First-principles data

r²SCAN predicts that La2RuAuN in P4/mmm, no. 123 has a volume-normalised absorption cross-section of a small spherical particle in water over 400–700 nm of 25 μm²/μm³ and a volume-normalised absorption cross-section of a small spherical particle in water over 700–1350 nm of 5.2 μm²/μm³.
r²SCAN predicts that La7Rh5In6Ge3 in P-6, no. 174 has an avg. Bader vol. (La) of 23.1 Å^3, an avg. Bader vol. (Rh) of 23.7 Å^3, an avg. Bader vol. (In) of 26.1 Å^3 and an avg. Bader vol. (Ge) of 23.7 Å^3.
r2SCAN+rVV10 predicts that ordered TiNBr0.5Cl0.5 in Pmm2, no. 25 has an E_form of -1.76 eV atom⁻¹.
r²SCAN predicts that YSc2ZrN4 in P2/m, no. 10 has a V_zz(Y) of -1.48 ×10²¹ V/m², an asymmetry parameter of the electric field gradient at Y of 0.52, a V_zz(Zr) of -1.81 ×10²¹ V/m², an asymmetry parameter of the electric field gradient at Zr of 0.12, an absolute value of eQV_zz/h at the zirconium nucleus of 7.72 MHz and a frequency of the uppermost Zr NQR line of 2.31 MHz.
r²SCAN gives Y4Ga2N in I4/mmm, no. 139 a G of 42.1 GPa, an E-modulus of 107 GPa, a Poisson's ratio σ of 0.27, a mass density of 5.18 g/cm3, an inverse volume compressibility of 76.8 GPa and a Ranganathan–Ostoja-Starzewski anisotropy index of 0.74.
r²SCAN predicts that SrRhPdP2 in I-4m2, no. 119 has a ⟨q_Bader⟩(Sr) of 1.38 e, a ⟨q_Bader⟩(Rh) of -0.24 e, a ⟨q_Bader⟩(Pd) of -0.21 e and a ⟨q_Bader⟩(P) of -0.46 e.
HSE gives C8H10N4Se2 in C2/c, no. 15 a calculated minimum direct energy gap of 2.97 eV and a bandgap calculated with spin–orbit coupling (SOC) of 2.97 eV.
r²SCAN predicts that Ba2Au3Zn4Al in P-4m2 has a n(Al 3p) per atom summed over filled states of 3.1 and a centroid of the occupied Al 3p PDOS (E_F = 0) of -2.42 eV.
r2SCAN+rVV10 predicts that Cu2IBr in I-42d has a conduction-band effective mass of 0.20 m_e.
r²SCAN predicts that ZrCoSn in P-62m has a largest on-site spin moment (sphere-integrated) of 1.33 μB, an avg. spin splitting (VBM − 1 eV to VBM) of 0.009 eV, a mean spin-splitting energy over the first 1 eV of the unoccupied bands of 0.012 eV, a max. current spin polarization P_max of 0.0 % and an energy of the lowest competing magnetic order relative to the lowest altermagnetic order of 30 meV per magnetic atom.
r2SCAN+U predicts that CaCoTeO6 in Cc, no. 9 has an absolute value of eQV_zz/h at the cobalt nucleus of 173 MHz, a frequency of the uppermost Co NQR line of 37.2 MHz, a V_zz(Te) of 6.85 ×10²¹ V/m² and an asymmetry parameter of the electric field gradient at Te of 0.21.
r²SCAN gives PuIr3B2 in P6/mmm, no. 191 a volume-normalised absorption cross-section of a small spherical particle in water over 400–700 nm of 12 μm²/μm³ and a volume-normalised absorption cross-section of a small spherical particle in water over 700–1350 nm of 4.5 μm²/μm³.
r2SCAN+U gives K3InNp2O9 in P-3m1, no. 164 an E_form of -2.58 eV atom⁻¹.
r²SCAN predicts that Ti4Co2Al5 in P2/m, no. 10 has a d ln M/d ln V of 3.41 and an inverse volume compressibility of 124 GPa.
r²SCAN predicts that Fe3Co5 in P4/mmm, no. 123 has an interband ε_2 at 3 eV of 20 and an interband ε_2 at 5 eV of 4.4.
r2SCAN shifted to the HSE06 gap with spin–orbit coupling predicts that bismuth metaphosphate in C2221, no. 20 has a long-wavelength limit of the optical refractive index n_∞ of 1.73, an ε_∞ of 3.00, a n at 589 nm of 1.76, a static electronic birefringence of 0.011, an optical birefringence at 589 nm of 0.010 and an Abbe number of 41.
r²SCAN gives FeRh4Zn2Ge in P4/mmm a d ln M/d ln V of 0.35 and an inverse volume compressibility of 212 GPa.
r2SCAN+U predicts that TlIn2UI6 in R3, no. 146 has a V_zz(Tl) of 2.74 ×10²¹ V/m² and an asymmetry parameter of the electric field gradient at Tl of 0.00.
r²SCAN predicts that Mg3Rh2Au in P4/mmm, no. 123 has a L* of 84, a CIELAB a* of 1, a CIELAB b* of 5 and a colour coordinate C* (CIELAB) of 5.
r2SCAN+rVV10 gives tantalum trisulfide in P21/m, no. 11 an incompressibility of 55 GPa.
r²SCAN predicts that Sc2Mg2PdPt2Zn in P-4m2 has an interband ε_2 at 3 eV of 7.9 and an interband ε_2 at 5 eV of 8.4.
r²SCAN gives Hf2V3Mn in R-3m, no. 166 a bandwidth of hyperbolic dispersion of 0.00 eV and an average interband ε₂ between 800 and 2500 nm of 41.
r²SCAN predicts that Sc3AlO in Cmcm, no. 63 has a plasma frequency ω_p of 3.30 eV, a v_F,rms of 3.35 ×10⁵ m/s, a ρ_0λ product of 16.4 ×10⁻¹⁶ Ω m², a lowest plasma frequency ω_p of 1.54 eV, a highest plasma frequency ω_p in any direction of 4.90 eV and an electrical resistivity times electron mean free path (ρ·λ) for transport along the best axis of 8.09 ×10⁻¹⁶ Ω m².
r²SCAN gives ZrCoPdIn in F-43m, no. 216 a plasma frequency ω_p of 3.43 eV, a v_F,rms of 4.73 ×10⁵ m/s and a ρ_0λ product of 20.2 ×10⁻¹⁶ Ω m².